compound; symmetry; case; method; magnetic moment [Bohr magnetons per atom]; measured
D03-ordered triiron aluminide; -; -1% biaxial strain in the (001) plane; SCAN; 1.86; unstrained Fe3Al (Fm-3m): saturation moment per atom 1.3 μB
CsErS2; R-3m; -; HSEsol; 0.75; -
TiAs (titanium arsenide); #187; -3% biaxial strain in the (0001) plane; r²SCAN; 0.43; -
VZn3; Fm-3m; -; LDA; 0.50; -